Computed values

Calculations on Re2MoO9 [P-3m1] with PBEsol yield an energy of formation of -1.8 eV/atom.
Calculations on AlFe<sub>2</sub>Mo [Fm-3m, cubic] with LDA yield an energy of formation of -0.3 eV/atom.